First-principles data

Crystal, Symmetry, Case, Theory, Remark, Result
In6N5As, "P31m, No. 157", -, DFT-r2SCAN, -, volume 17.2 Å³/atom
ZrSn2S2Se4, "P3m1, No. 156", -, HSE12s, -, calculated smallest direct gap 1.579 eV
VPd2Ag, "P4/mmm, No. 123", -, HISS, -, volume 15.0 Å³/atom
TlGa3Al2P6, "P3m1, No. 156", -, SevenNet-0 (machine-learned potential), -, lowest optical phonon at the zone centre (negative if imaginary) 29.98 cm⁻¹
Mg2AuRh, "Fm-3m, No. 225", -, r2SCAN+SOC, -, volume 15.7 Å³/atom
SrBaSSe, "R3m, No. 160", -, DFT-HSE06, -, calculated smallest direct gap 3.424 eV
Cs2MgSnTe4, "I-42m, No. 121", -, DFT-r2SCAN, -, mean electron effective mass 0.53 m_e
Cs3Au3P2, "R-3m, No. 166", uniaxial [11-20] strain of +0.75%, SCAN+rVV10, -, volume 31.7 Å³/atom
CdGa4P4Se, R3m, -, DFT-r2SCAN, -, lowest optical phonon at the zone centre (negative if imaginary) 37.35 cm⁻¹; mean electronic relative permittivity 9.026; long-wavelength refractive index (mean over directions) 3.004
ordered In0.5Ga0.5, "Cmcm, No. 63", -, DFT-HSE06, -, density of states within about 0.2 eV of the Fermi level 0.365 states/eV per atom; mean Fermi velocity 12.89 10⁵ m/s
Rh3Pt3Au2Zn4, I4/mmm, "-2.4% uniaxial strain along [001], other dimensions held", DFT-r2SCAN, -, "density of states within about 0.4 eV of the Fermi level 0.618 states/eV per atom; energy relative to the unstrained cell 6.167 meV/atom; uniaxial stress, positive in tension -5.829 GPa"
RbAgH3, "I4/mmm, No. 139", lattice fixed to that of KAgH3, DFT-HSE06, without LO-TO splitting, highest zone-center phonon frequency 1675 cm-1
In2Al2N3As, "C2, No. 5", -, HSE03, -, calculated smallest direct gap 0.728 eV
ordered LaIn0.5Al0.5, "P4/mmm, No. 123", -, SCAN+rVV10, -, calculated band gap 0.00 eV
YAgAl, "P-62m, No. 189", -, DFT-PBEsol, -, elastic constant C33 111.9 GPa; elastic constant C44 56.26 GPa; Poisson's ratio (Hill average) 0.312; longitudinal speed of sound in a polycrystal 4.768 km/s; transverse speed of sound in a polycrystal 2.490 km/s; elastic Debye temperature 302.3 K
Hf2NS, "P6_3/mmc, No. 194", -, revTPSS, -, volume 14.2 Å³/atom